GaN (gallium nitride) (space group #186), recoiling Ga atom, wurtzite structure, bonded to 4 N, 192-atom cell at 0 K, kicked about 3° off [11-20], 33° from pointing at a bonded neighbour, on a line that passes 0.2 Å from the Ga atom 3.2 Å ahead, one trajectory after a recoil of 74 eV; r2SCAN molecular dynamics (remark: the pseudopotentials are a few % off in the closest collision); ΔE_pot at 651.34 fs (relative to the pristine crystal): 19.87 eV
WSe2 (tungsten diselenide), recoiling Se atom, 2H polytype, bonded to 3 W, 150-atom cell at 0 K, at r2SCAN+rVV10's lattice, kicked along [0.7 0.3 -1 0.48], 31° from pointing at a bonded neighbour, on a line that passes 0.9 Å from the Se atom 4.6 Å ahead, one trajectory after a recoil of 67.5 eV; r2SCAN meta-GGA (remark: not checked against measurements); maximum potential energy along the trajectory relative to the perfect crystal: 51.58 eV
AlF3 (aluminum fluoride), recoiling F atom, α-AlF3 structure, bonded to 2 Al, 176-atom cell at 0 K, kicked about 3° off the line of one of its bonds, away from that neighbour, 29° from pointing at a bonded neighbour, 57° from the c axis, on a line that passes 0.8 Å from the F atom 5.0 Å ahead, one trajectory after a recoil of 39.1 eV; r2SCAN meta-GGA (remark: not checked against measurements); maximum potential energy along the trajectory relative to the perfect crystal: 28.56 eV
BN, recoiling B atom, hexagonal BN structure, bonded to 3 N, 192-atom cell at 0 K, at r2SCAN+rVV10's lattice, kicked along [0.37 -1 0.63 0.62], 58° from pointing at a bonded neighbour, on a line that passes 0.6 Å from the N atom 4.1 Å ahead, one trajectory after a recoil of 39.1 eV; r2SCAN meta-GGA (remark: not checked against measurements); maximum potential energy along the trajectory relative to the perfect crystal: 31.19 eV
GaP (gallium phosphide) (space group #216), recoiling Ga atom, bonded to 4 P, 144-atom cell at 0 K, kicked along [0.27 -0.77 1], 48° from pointing at a bonded neighbour, on a line that passes 0.9 Å from the Ga atom 3.8 Å ahead, one trajectory after a recoil of 13.1 eV; r2SCAN molecular dynamics; ΔE_pot at 60.68 fs (relative to the pristine crystal): 8.23 eV; ΔE_pot at 90.62 fs (relative to the pristine crystal): 9.46 eV; ΔE_pot at 132.36 fs (relative to the pristine crystal): 10.01 eV; ΔE_pot at 194.98 fs (relative to the pristine crystal): 9.82 eV; ΔE_pot at 294.11 fs (relative to the pristine crystal): 9.70 eV; ΔE_pot at 434.98 fs (relative to the pristine crystal): 8.77 eV
MgO (magnesium oxide) (space group #225), recoiling Mg atom, bonded to 6 O, 184-atom cell at 0 K, kicked along [-1 -0.88 -0.23], 42° from pointing at a bonded neighbour, on a line that passes 0.6 Å from the Mg atom 2.9 Å ahead, one trajectory after a recoil of 74 eV; r2SCAN molecular dynamics; ΔE_pot at 386.51 fs (relative to the pristine crystal): 20.81 eV
InGaZnO4 (IGZO), recoiling O atom, layered, Ga/Zn-ordered structure, axes b < a < c, bonded to 3 In and 1 Zn, 182-atom cell at 0 K, kicked along [0.04 1 0.49], 31° from pointing at a bonded neighbour, on a line that passes 1.1 Å from the O atom 2.6 Å ahead, one trajectory after a recoil of 20.6 eV; r2SCAN molecular dynamics (remark: may be off, as a trajectory didn't conserve energy well); ΔE_pot at 28.57 fs (relative to the pristine crystal): 9.98 eV; ΔE_pot at 42.39 fs (relative to the pristine crystal): 13.62 eV; ΔE_pot at 64.94 fs (relative to the pristine crystal): 14.96 eV; ΔE_pot at 94.82 fs (relative to the pristine crystal): 15.61 eV; ΔE_pot at 139.4 fs (relative to the pristine crystal): 13.78 eV; ΔE_pot at 210.13 fs (relative to the pristine crystal): 12.48 eV
MoS2 (molybdenum disulfide), recoiling Mo atom, 2H polytype, bonded to 6 S, 150-atom cell at 0 K, at r2SCAN+rVV10's lattice, kicked about 3° off the line of one of its bonds, away from that neighbour, 42° from pointing at a bonded neighbour, 47° from the c axis, on a line that passes 1.3 Å from the S atom 3.8 Å ahead, one trajectory after a recoil of 27.1 eV; r2SCAN meta-GGA (remark: not checked against measurements); maximum potential energy along the trajectory relative to the perfect crystal: 20.42 eV